compound  space group  system  functional  remark  result
H/Si(110) at a coverage of one H on every top-layer Si atom  -  etch step (*Si)(*SiH)2Si• + IF5(g) → (*Si)(*SiH)2SiF + IF4(g) (the dangling bond taking F from IF5), 1.25 nm² cell  HSE06-D3(BJ)//r2SCAN+rVV10  not checked against measurements  adsorption energy before reaction (negative if bound) -0.49 eV; reaction energy (from the separated reactants to the separated products) -1.72 eV
β-Ga2O3  C2/m  Ga-site Mo, on the Ga site with 4 O neighbours at a mean 1.84 Å, net spin 0 μB at charge +3 and 1 μB at charge +2, in a metastable form at charge +2  r2SCAN meta-GGA  from an extrapolated curve; such barriers missed their lab check, and real ones can be far lower  classical capture barrier from the configuration-coordinate curves (electron capture at charge +3) 0.18 eV
CH3CH(CH3)OH adsorbed on Rh(111) precovered with 3.0 CH2CHCH2 per nm²  -  1.01 nm² cell  optB88-vdW//rev-vdW-DF2  the same calculation in rev-vdW-DF2 missed its lab check on clean surfaces  adsorption energy (negative if bound) -0.79 eV
a-InGaZnO (In:Ga:Zn = 10:1:1)  -  O atom (bonded to 4 In at 2.13 to 2.30 Å), defect-free, quenched sample 5  HSE06 on r2SCAN geometries  such values missed their lab check; a learned potential made the glass  quadrupole coupling C_Q of ¹⁷O -2.38 MHz
a-C:H with a hydrogen content of 36 at.% (simulation cell C96H54)  -  reaction C=C + HBr → C(Br)-CH of one molecule with one C=C bond, at one 1.34 Å bond picked as typical, with the attacked C bonded to 1 H and 2 C, and the double bond's other C to 3 C at angles of 113° and 127° to the bond  r2SCAN+rVV10  this method missed its lab check on reaction energies; the glass is a bond-switching model  free energy of reaction (each gas at 1 bar, 25 °C) 1.19 eV; free energy of reaction (each gas at 1 bar, 400 °C) 1.84 eV; free energy of reaction (each gas at 1 bar, 900 °C) 2.69 eV
antipolar orthorhombic Pbca HfO2 with a lanthanum cation fraction of 6.25% and a compensating oxygen-vacancy concentration of 1.56% of O sites  -  clamped to the polar phase's (111) plane at -3% biaxial strain, in its own lowest orientation, one quasi-random Hf30La2O63 cell  DFT-LDA  not checked against measurements  energy relative to the polar Pca21 film -4.7 meV per formula unit
4H-SiC  -  defect pair of the Si vacancy and a C antisite on the Si site, on the hexagonal site of Si and the quasi-cubic site of Si, net spin 0 μB at charge 0 and 1 μB at charge -1, in a metastable form at charge -1  HISS  the spin is unsure; may be a broken-symmetry spin state; such values missed their lab check  vertical emission energy if radiative (electron capture at charge 0) 1.26 eV; vertical photoionization energy (electron release from charge -1) 2.10 eV; vertical emission energy if radiative (hole capture at charge -1) 1.58 eV; vertical photoionization energy (hole release from charge 0) 2.42 eV
CH3 on CH2CHCHCH2-precovered Ru(0001) (2.0 CH2CHCHCH2/nm²)  -  1.02 nm² cell  optB88-vdW//rev-vdW-DF2  the same calculation in rev-vdW-DF2 missed its lab check on clean surfaces  adsorption energy (negative if bound) -2.15 eV; change in adsorption energy from the clean surface (positive if weaker) 0.19 eV
gas-phase formation of Ru(NH2)2F3 and HF from Ru(NH2)F4 and NH3 by protonolysis  -  -  ωB97X-D3(BJ)  -  reaction entropy at 298 K and 1 bar -12.7 J/(mol K); zero-point contribution to the reaction enthalpy -1.6 kJ/mol
wurtzite AlN with Zn on 8.33% of the cation sites and Zr on 8.33% of the cation sites  -  (0001) film at +3% biaxial strain, one quasi-random Al40Zn4Zr4N48 cell, uniform polarization reversal through the layered hexagonal structure  r2SCAN meta-GGA  the same calculation in r2SCAN+rVV10 missed its lab check; real films switch at far lower fields  intrinsic coercive field from the path's steepest slope (forward) 19.2 MV/cm; intrinsic coercive field from the path's steepest slope (backward) 19.6 MV/cm
V_O + H near the Al2SiO5/GaN(0001) interface  -  1.1 Å into the amorphous Al2SiO5 from interface 2, the N face, (000-1), of GaN against Al2SiO5  HSE06 hybrid DFT  one site in one model; a lower structure may be missing; the passivant doesn't stay bonded at the defect; includes a wider rearrangement of the stack; its depth differs with its charge; not checked against measurements  binding energy (positive if bound) relative to interstitial H 2.8 Å into the amorphous Al2SiO5 (Fermi level at the VBM of GaN) -0.13 eV; binding energy (positive if bound) relative to interstitial H 2.8 Å into the amorphous Al2SiO5 (Fermi level at mid-gap of GaN) -0.13 eV
cubic Co  Fm-3m  Al solute atom at the (111) surface, unreconstructed, with the B step (close-packed, with a triangular microfacet), on the vicinal (332) surface with terraces 11.3 Å wide, one Al per 7.3 Å of step, with Al as an adatom on the terrace, in an hcp hollow  DFT (PBEsol)  not checked against measurements; on a coarse k-mesh  energy above its best site as an adatom on the terrace 0.00 eV
Al(dmap)I2 adsorbed on Al-terminated Ni2Al3(10-11)  -  dmap: 1-dimethylamino-2-propoxide  detailed balance with unit sticking on rev-vdW-DF2  this method missed its lab check on binding energies; some starts fell apart, so it may be short-lived  log10 of the desorption rate constant in s⁻¹ (200 °C) -3.2; log10 of the desorption rate constant in s⁻¹ (300 °C) 0.5; log10 of the desorption rate constant in s⁻¹ (400 °C) 3.1
Al(N(CH3)2)2(Me-amd) adsorbed on Al-terminated RuAl(100)  -  Me-amd: N,N'-dimethylacetamidinate  rev-vdW-DF2  this method missed its lab check on binding energies  harmonic free energy of adsorption at 10 Pa (400 °C) -0.13 eV
MoF5* + Si* → MoF4* + SiF* on Si-terminated Mo5Si3(110)  -  -  r2SCAN+rVV10//rev-vdW-DF2  this method puts whole depositions too far uphill  reaction energy (each species adsorbed separately) -0.56 eV
fluorinated monoclinic HfO2(-111) with a surface F density of 18.3 × 10¹⁴ cm⁻²  -  surface Hf atom (bonded to 3 O and 4 F, and to S of the adsorbate; 2.1 Å below the adsorbate-free surface's top heavy atom) beside intact adsorbed BuSH, coverage 0.76 per nm²  r2SCAN on r2SCAN+rVV10 geometries  the surface is metastable, as it has a lower form; a bond of the surface opens; less sure, as electrons probably drifted into a level that the hole pulls down  Bader charge of Hf (with the core hole, counting its charge) 2.78 e